Computed values

[BEEF-vdW on rescaled rev-vdW-DF2 geometries] one Sn atom filling a single Ta vacancy 0.8 Å beneath the Si-terminated (10-12) facet of TaSi₂, off-site relaxation of Sn (remark: the same calculation in rev-vdW-DF2 missed its lab check on pure metals): E_f(Sn_Ta) with μ_Sn from solid α-Sn and μ_Ta from solid Ta = 1.57 eV
[optB88-vdW//rev-vdW-DF2] Al(CH3CH(CH2)CH3)F2 adsorbed on Al/Ni-terminated NiAl(110) (remark: the same calculation in rev-vdW-DF2 missed its lab check): surface binding energy of the adsorbate, Eb (negative if bound) = -2.01 eV, energy of formation from Al(s), CH₄(g), HF(g) and H₂(g) = -2.43 eV
[RPBE] fluorine impurity at the CSL Σ5 (210)[001] symmetric tilt boundary in fcc rhodium, areal solute density 1/0.81 nm⁻² (remark: only its sign in r2SCAN was checked against measurements): Rice-Wang change in work of separation per solute atom, solute at its most stable site on either fracture surface (negative if embrittling) = -2.95 eV
[transition-state theory on optB88-vdW//r2SCAN+rVV10] amorphous Al₂O₃ with 7.2 OH/nm², reaction Mo(MeCp)(CO)2(NO) → Mo(MeCp)(CO)(NO)* + CO (Mo(MeCp)(CO)2(NO) = dicarbonyl(methylcyclopentadienyl)(nitrosyl)molybdenum) at a full inhibitor layer of acetylacetone (enol) (bound by Hacac + OH* → C5H7O2* + H2O; 3.6 per nm²), A = 1.11 nm², P = 10 Pa (remark: not checked against measurements; a surface atom is drawn up, over an unknown barrier; an unconfirmed saddle; one patch of a glass that a learned potential made; the slab has a lower form; with estimated vibrations): log₁₀ of the net reaction rate per surface site (s⁻¹) at 150 °C, side reactions ignored = -21.8, log₁₀ of the net reaction rate per surface site (s⁻¹) at 250 °C, side reactions ignored = -18.1, log₁₀ of the net reaction rate per surface site (s⁻¹) at 350 °C, side reactions ignored = -15.6
[HSE] tetragonal rutile tin dioxide, Y(Sn) center, most stable configuration of each charge state (remark: not checked against measurements): ΔV_rel (q = -1, EF = EV) = 10.2 Å^3, defect relaxation volume in charge state -1 at EF = E_CBM = 1.4 Å^3, gradient of formation energy against tensile biaxial strain, (001) plane, charge -1, p-type limit (EF at VBM) = -139 meV/%, strain derivative of the defect formation energy under uniaxial tension along [100], charge state -1, Fermi level at the VBM = -29 meV/%
[r²SCAN] titanium nitride (Fm-3m), (110)[1-10] shear with a fixed superimposed hydrostatic pressure of 8 GPa, other stresses relaxed to their hydrostatic values, stress and strain in excess of the hydrostatic preload (remark: past the first instability in r2SCAN): normal strain εn across the shear plane at γ = 14% = 2.8 %, normal strain εn across the shear plane at γ = 17.5% = 4.5 %, normal strain εn across the shear plane at γ = 21% = 6.4 %, normal strain εn across the shear plane at γ = 24.5% = 8.5 %, normal strain εn across the shear plane at γ = 28% = 10.6 %
[DD-r2SCAN] alpha-quartz silica, C(O) center, μ_tot(q = +1) = 1 μB, μ_tot(q = 0) = 2 μB, q = 0 in a metastable atomic configuration (remark: one charge is never the lowest (negative U); one vibration describes it poorly; other motions may carry the capture; the carrier changes its orbital on the way; such barriers missed their lab check, and real ones can be far lower): Marcus hole-capture barrier, q = 0 = 1.05 eV
[HSE06 on r2SCAN geometries] ZnO (P63mc), Ga on Zn's site at the I2 stacking fault on (0001), charge +1 (remark: not checked against measurements): dopant segregation energy at the site closest to the fault plane, taken from the side of the polar fault with the lower dopant energy, negative values meaning segregation is favored = 0.120 eV, minimum segregation energy over sites near the planar fault, for the side of the polar fault on which the defect has the lower energy, negative if bound to the fault = -0.009 eV
[harmonic transition-state theory on RPBE//rev-vdW-DF2] reaction Ru(EtCp)(dmpd)* → Ru(cyclo[C(CHCH3)CHCHCHCH])(dmpd)* + H* on Ru(0001) precovered with 1.3 (EtCp) per nm², 1.59 nm² cell, dmpd: 2,4-dimethylpentadienyl (remark: may be too fast, as any rise to the separated fragments isn't counted; the reactant is unbound in this method, so this means little): log10 of the rate constant of the forward reaction in s⁻¹ at 200 °C = 6.2, log10 of the rate constant of the forward reaction in s⁻¹ at 300 °C = 7.5, log10 of the rate constant of the forward reaction in s⁻¹ at 400 °C = 8.3
[rev-vdW-DF2] OH adsorbed on bare Pt(111), coverage 0.94 per nm², intact: shortest bond from adsorbate O to surface Pt = 2.15 Å
[r2SCAN-D4/SMD//B3LYP-D4 with no outer waters and a literature proton hydration energy] deprotonation of NH₃OH⁺ to NH₂OH and H⁺ in aqueous solution, ligand, in any protonation state: hydroxylamine (remark: the same calculation in ωB97M-V/SMD missed its lab check; the method's mean absolute error on like measurements is 3.4 log units): pKa (25 °C) = 2.0
[harmonic transition-state theory on RPBE//rev-vdW-DF2] the reaction AlH(CH3)* → AlH* + CH3* on Al-terminated γ-TiAl(110) (remark: no saddle was found on the path): log10 of the rate constant of the forward reaction in s⁻¹ at 200 °C = 7.3, log10 of the rate constant of the forward reaction in s⁻¹ at 300 °C = 8.4, log10 of the rate constant of the forward reaction in s⁻¹ at 400 °C = 9.2, log10 of the reverse rate constant in s⁻¹ at 300 °C, per site at unit coverages = 11.1
[r²SCAN] amorphous mixed oxide of indium, gallium and zinc in the atomic proportions 1:1:4, O atom (bonded to 2 In, 1 Ga and 1 Zn at 1.91 to 2.30 Å), quenched structure 4, no defects (remark: such values missed their lab check; a learned potential made the glass; the sign means little, as η is near 1): NQCC C_Q for ¹⁷O = 2.68 MHz, quadrupolar asymmetry = 0.97
[LAK on r2SCAN geometries] melt-quenched amorphous InGaZnO₄ (quench rate 270 K/ps), O atom (bonded to 2 Ga and 1 Zn; 2.50 Å from the defect) at an O vacancy (charge 0; the missing O was bonded to 2 In, 1 Ga and 1 Zn; nearest metals Zn at 1.8 Å, In at 1.9 Å, In at 2.7 Å, Ga at 3.3 Å and Ga at 3.5 Å) (remark: such values missed their lab check; a learned potential made the glass; includes a lasting rearrangement of the glass): NQCC C_Q for ¹⁷O = 4.73 MHz
[harmonic transition-state theory on r2SCAN+rVV10//rev-vdW-DF2] *MoO(OH) → *MoO₂ + *H on t-MoSi₂(112) (tetragonal phase, Si-terminated) (remark: the same calculation in rev-vdW-DF2 missed its lab check on barriers): log10 of the rate constant of the forward reaction in s⁻¹ at 200 °C = 1.8, log10 of the rate constant of the forward reaction in s⁻¹ at 300 °C = 3.6, log10 of the rate constant of the forward reaction in s⁻¹ at 400 °C = 4.9, log10 of the reverse rate constant in s⁻¹ at 300 °C, per site at unit coverages = -3.3
[PBE0-D3(BJ)] the gas-phase reaction W(NtBu)2(OMe)2 → W(NtBu)2(OMe) + OMe: W-O bond length to the leaving ligand in the reactant = 1.887 Å, total Wiberg-Mayer bond order to the leaving ligand = 0.83, compliance-based force constant of the bond that breaks = 400 N/m, q_Bader(LG), reactant (LG = leaving group) = -0.58 e, vertical bond dissociation energy, electronic energy only = 445 kJ/mol
[r²SCAN] L12 Al3Sc (Pm-3m), Al on Sc's site (remark: not checked against measurements): triply degenerate eigenvalue of the elastic dipole tensor (> 0 for dilatation of the crystal) = -0.4 eV
[harmonic transition-state theory on optB88-vdW//rev-vdW-DF2] CH₃NH(ads) → CH₃N(ads) + H(ads) on Si-terminated NbSi₂(10-12) (remark: the same calculation in rev-vdW-DF2 missed its lab check on barriers): log10 of the rate constant of the forward reaction in s⁻¹ at 200 °C = 2.6, log10 of the rate constant of the forward reaction in s⁻¹ at 300 °C = 4.5, log10 of the rate constant of the forward reaction in s⁻¹ at 400 °C = 5.9, log10 of the reverse rate constant in s⁻¹ at 300 °C, per site at unit coverages = 1.7
[r²SCAN] beta-silicon nitride, Hᵢ–C(Si) center, most stable configuration of each charge state (remark: not checked against measurements): ΔV_rel (q = -3, EF = EV) = 5.8 Å^3, defect relaxation volume in charge state -3 at EF = E_CBM = -1.1 Å^3, gradient of formation energy against tensile biaxial strain, (001) plane, charge -3, p-type limit (EF at VBM) = -143 meV/%, strain derivative of the defect formation energy for uniaxial stress along [100] (tensile strain positive), charge state -3, EF at the VBM, minimum over defect orientations = -130 meV/%, strain coefficient of the formation energy (tension positive) for uniaxial loading along [100] with free lateral relaxation, most positive over orientations, charge -3, Fermi level at EV = 118 meV/%
[r2SCAN+rVV10] cation–anion codoped Pca2₁ Hf₀.₅Zr₀.₅O₂ (La on 6.25% of cation sites, F on 3.12% of anion sites), σ = 0, one Hf₁₅Zr₁₅La₂O₆₂F₂ SQS supercell, coherent polarization reversal with polar/spacer layer exchange: average anion displacement relative to the cations = 0.548 Å, effective charge per anion over the polarisation reversal path = -1.91 e
[r2SCAN-D4//ωB97X-D3(BJ)] product complex of the gas-phase reaction Ru(cyclo[CHCHCHCHN])(EtCp) + SiH(NH2)3 → RuH(EtCp) + Si(NH2)3(cyclo[NCHCHCHCH]), singlet; second reactant: a molecular model of a hydride on nitride; surface modeled: silicon nitride (remark: not checked against measurements): enthalpy at 298 K with respect to the infinitely separated reactants = 5.5 kJ/mol
[r2SCAN+rVV10//rev-vdW-DF2] dissociation of adsorbed CH₂CH into adsorbed C₂H₂ and H on Ir(111) (remark: not checked against measurements): ΔE_rxn (species adsorbed separately) = -0.48 eV
[r2SCAN+rVV10] wurtzite GaN with Lu on 16.7% of the cation sites, (0001) film at -2% biaxial strain, one quasi-random Ga40Lu8N48 cell, uniform polarization reversal through the layered hexagonal structure: average anion displacement relative to the cations = 1.335 Å, effective charge per anion over the polarisation reversal path = -2.91 e
[harmonic transition-state theory on rev-vdW-DF2] conversion of adsorbed CCHCH₂CH(O)CHC and adsorbed oxygen into adsorbed CCHCH(O)CH₂CC and adsorbed OH on W(110) (remark: this method missed its lab check on barriers): 200 °C forward rate constant per site at unit coverages, log10(k/s⁻¹) = -2.8, 300 °C forward rate constant per site at unit coverages, log10(k/s⁻¹) = -0.1, 400 °C forward rate constant per site at unit coverages, log10(k/s⁻¹) = 1.8, log10 of the reverse rate constant in s⁻¹ at 300 °C, per site at unit coverages = 2.7
[HSE06 (relaxed in HSE06)] two H trapped at one O vacancy in amorphous In–Zn–O with an In:Zn cation ratio of 1:3 (remark: a learned potential made the glass; not checked against measurements): site-to-site variation (standard deviation) of the reaction energy per H, vacancy (q = 0) filled from H₂ gas to give the filled vacancy (q = 0), Fermi level at CBM = 0.24 eV, site-to-site variation (standard deviation) of the reaction energy per H, vacancy (q = +2) filled from H₂ gas to give the filled vacancy (q = 0), Fermi level at CBM = 0.34 eV
[harmonic transition-state theory on r2SCAN+rVV10//rev-vdW-DF2] the reaction SiH3SiH2SiH2* → SiH3SiH2* + SiH2* on Si-terminated IrSi(011) (axes b < a < c) (remark: the same calculation in rev-vdW-DF2 missed its lab check on barriers; an adsorbate has partly split; a lower path, on which other bonds change too, may exist): log10 of the rate constant of the forward reaction in s⁻¹ at 200 °C = 4.1, log10 of the rate constant of the forward reaction in s⁻¹ at 300 °C = 5.8, log10 of the rate constant of the forward reaction in s⁻¹ at 400 °C = 6.9, log10 of the reverse rate constant in s⁻¹ at 300 °C, per site at unit coverages = -5.8
[r²SCAN] NbAu2 (P6/mmm) (remark: not checked against measurements; the lattice has imaginary phonons at 295 K in one or more functionals): Nb-s fraction of the projected DOS at the Fermi energy = 1 %, Nb-p fraction of the projected DOS at the Fermi energy = 1 %, Nb d contribution to the projected density of states at the Fermi level = 76 %, Au-s fraction of the projected DOS at the Fermi energy = 1 %, Au-p fraction of the projected DOS at the Fermi energy = 6 %, Au d contribution to the projected density of states at the Fermi level = 14 %
[r2SCAN-D4//ωB97X-D3(BJ)] the gas-phase dissociation C2F5Cl → CF3CFCl + F, parent molecule: chloropentafluoroethane (remark: not checked against measurements): ΔE_diss(0 K) = 4.81 eV
[ωB97M-V/SMD//B3LYP-D4] the aqueous cleavage of the Si-N bond of SiF3-NHSiH3 (a cluster model of silicon nitride) by acetic acid, 3 further explicit waters, etchant at 1 mol/L, associative path (remark: this method missed its lab check; no saddle was found, so a constrained structure stands in for it; in ωB97M-V/SMD it lies below a neighboring minimum, so is no barrier from that side): Gibbs free energy change at 25 °C from the separated reactants to transition state 1 (Si-O bond-forming step) = 18.3 kJ/mol
[r²SCAN] Al substituting for Si at the coincidence interface of Si-terminated CoSi2(111) with Ta-terminated WC-type TaN(0001), substituting on the most compressed Si site, one solute atom per 0.86 nm², matched at 7:12 surface cells, rotated by 10.9°, TaN strained by -2.2% and -2.2% (remark: not checked against measurements; an idealized interface, with no sites tried inside the TaN): bulk-to-segregation-site energy difference for the solute, substitutional in bulk CoSi₂ as reference (negative = exothermic segregation) = 0.37 eV
[CCSD(T)//ωB97X-D3(BJ)] gaseous SeH(SiH3), name: hydrido(silyl)selenium (remark: not checked against measurements): vertical IE = 9.45 eV, IP_ad = 9.19 eV
[RPBE on rescaled r2SCAN geometries] cobalt disilicide (Fm-3m), freestanding 0.61 nm (111) film, atomic layers: 6, termination: Si on Co (both surfaces), as-cut outer layer spacing: 0.77 Å, adsorbate: F (ordered, top surface), coverage: 8.2 atoms/nm², temperature: 300 K, current direction: [10-1] (remark: not checked against measurements): ballistic conductance per unit width G/W = 4.36 G₀/nm, ballistic conductance per unit cross-sectional area = 0.543 ×10¹⁵ S/m², ballistic conductance per unit area normalised by its bulk value = 0.694, electrical conductivity normalized to the bulk value for the same constant relaxation time = 0.628, ballistic conductance relative to the clean film along the same crystal direction = 0.527